tetragonal Fe₂Co₃Ga (P4/mmm, tetragonal), biaxially strained by +1.5% in the (100) plane by GGA-PBEsol → electronic density of states near the Fermi level (within about 0.2 eV) 0.518 states/eV per atom, spin polarization P close to the Fermi level -30.83 %, largest single-site spin moment (m_max) 2.737 μ_B, average in-plane stress (tensile positive) 3.585 GPa
theta-TaN, +0.8% uniaxial deformation along [1-100] by vdW-DF → electronic density of states near the Fermi level (within about 0.2 eV) 0.032 states/eV per atom, strain energy per atom 1.166 meV atom⁻¹, uniaxial stress (tension positive) 4.179 GPa